1. a-In–Ga–Zn–O with cation ratio In:Ga:Zn = 3:1:1, O atom (bonded to 3 In at 2.04 to 2.10 Å), undefected host, quenched structure no. 6: r2SCAN with semicore states (remark: such values missed their lab check; a learned potential made the glass) ¹⁷O NMR quadrupolar coupling parameter C_Q 5.45 MHz